Computed values

At the r²SCAN+rVV10 with HSE06 band edges level, aluminum fluoride (01-12)/barium telluride (100) shows a valence offset (film less substrate) of -7.25 eV and a conduction offset (film less substrate) of 1.45 eV.
According to r²SCAN+rVV10 with HSE06 band edges, P41212 SiO2(101) on R3m MoS2(0001) has a valence offset (film less substrate) of -3.75 eV and a conduction offset (film less substrate) of 2.39 eV.
At the r²SCAN+rVV10 with HSE06 band edges level, silicon carbide (110) [F-43m]/Ba2BiSbO6 (11-20), fit 2 shows a valence offset (film less substrate) of 0.0605 eV and a conduction offset (film less substrate) of -0.417 eV.
According to r²SCAN+rVV10 with HSE06 band edges, hexagonal molybdenum disulfide (0001)/AlInAs2 (112) [zincblende (110)] has a valence offset (film less substrate) of -0.288 eV and a conduction offset (film less substrate) of -0.240 eV.
At the r²SCAN+rVV10 with HSE06 band edges level, P-4m2 InGaSb2(001) [zincblende (100)] on I-42m Cu2HgSiTe4(001) shows a valence offset (film less substrate) of 0.914 eV and a conduction offset (film less substrate) of 0.333 eV.
According to r²SCAN+rVV10 with HSE06 band edges, sodium bismuthate (0001)/silver iodide (111)B has a valence offset (film less substrate) of -1.92 eV and a conduction offset (film less substrate) of -1.56 eV.
At the r²SCAN+rVV10 with HSE06 band edges level, PZT 50/50 (100) [perovskite (110)]/germanium (110), fit 2 shows a valence offset (film less substrate) of -2.69 eV.
At the r²SCAN+rVV10 with HSE06 band edges level, lanthanum scandate (100)/zinc selenide (110) shows a valence offset (film less substrate) of -2.13 eV and a conduction offset (film less substrate) of 1.37 eV.
At the r²SCAN+rVV10 with HSE06 band edges level, PZT 50/50 (110) [perovskite (100)]/cubic cadmium sulfide (100) shows a valence offset (film less substrate) of 0.0973 eV.
According to r²SCAN+rVV10 with HSE06 band edges, Ca4As2O (001)/barium hexafluorogermanate (10-10) has a valence offset (film less substrate) of 7.11 eV and a conduction offset (film less substrate) of 0.419 eV.
According to r²SCAN+rVV10 with HSE06 band edges, Ag2BaSnS4 (010)/rhombohedral indium monoselenide (0001) has a valence offset (film less substrate) of 0.503 eV and a conduction offset (film less substrate) of 0.699 eV.
At the r²SCAN+rVV10 with HSE06 band edges level, zinc chromite (100)/silicon (100) shows a valence offset (film less substrate) of -1.64 eV and a conduction offset (film less substrate) of 1.50 eV.
According to r²SCAN+rVV10 with HSE06 band edges, molybdenum trioxide (100)/rhombohedral molybdenum disulfide (0001) has a valence offset (film less substrate) of -2.35 eV and a conduction offset (film less substrate) of -0.562 eV.
At the r²SCAN+rVV10 with HSE06 band edges level, NaInSe2 (11-20)/thorium dioxide (111), fit 3 shows a valence offset (film less substrate) of 1.86 eV and a conduction offset (film less substrate) of -2.39 eV.
At the r²SCAN+rVV10 with HSE06 band edges level, potassium magnesium hydride (110)/indium phosphide (110) shows a valence offset (film less substrate) of -1.49 eV and a conduction offset (film less substrate) of 0.746 eV.
At the r²SCAN+rVV10 with HSE06 band edges level, palladium(II) selenide (001)/zinc telluride (100) shows a valence offset (film less substrate) of -0.261 eV and a conduction offset (film less substrate) of -1.39 eV.
According to r²SCAN+rVV10 with HSE06 band edges, calcium magnesium nitride (10-11)/silicon (111), fit 2 has a valence offset (film less substrate) of -0.458 eV and a conduction offset (film less substrate) of 1.73 eV.
At the r²SCAN+rVV10 with HSE06 band edges level, indium monoselenide (0001) [P-6m2]/lithium telluride (111) shows a valence offset (film less substrate) of -0.924 eV and a conduction offset (film less substrate) of -2.74 eV.
According to r²SCAN+rVV10 with HSE06 band edges, calcium hydride (001)/aluminum antimonide (110) has a valence offset (film less substrate) of -2.25 eV and a conduction offset (film less substrate) of 0.326 eV.
According to r²SCAN+rVV10 with HSE06 band edges, Pnma SrIn2O4(100) on R-3m RbLuO2(0001) has a valence offset (film less substrate) of -0.627 eV and a conduction offset (film less substrate) of -2.31 eV.
At the r²SCAN+rVV10 with HSE06 band edges level, bismuth silicon oxide (110)/boron (11-20) shows a valence offset (film less substrate) of -2.82 eV and a conduction offset (film less substrate) of -1.50 eV.
According to r²SCAN+rVV10 with HSE06 band edges, bismuth oxyfluoride (001)/magnesium sulfide (100), fit 2 has a valence offset (film less substrate) of -2.50 eV and a conduction offset (film less substrate) of -2.13 eV.
According to r²SCAN+rVV10 with HSE06 band edges, calcium sulfide (100)/AlGaAs2 (001) [zincblende (100)] has a valence offset (film less substrate) of -1.71 eV and a conduction offset (film less substrate) of -0.0609 eV.
According to r²SCAN+rVV10 with HSE06 band edges, ScPdSb (110)/titanium dioxide (110) [P42/mnm] has a valence offset (film less substrate) of 3.31 eV and a conduction offset (film less substrate) of 0.336 eV.